DFT results

Task: estimate the r2SCAN result for N at the C position in Ni6In2C (nickel indium carbide) (P4/mmm) (1 out of 4).
Answer: N(E) within ~0.4 eV of EF 0.649 states/eV per atom

Task: estimate the r2SCAN result for TaCo5 (Cmmm).
Answer: N(E) within ~0.4 eV of EF 0.724 states/eV per atom, spin polarisation of the electronic states near the Fermi level -55.55 % and largest on-site spin moment 1.746 Bohr magnetons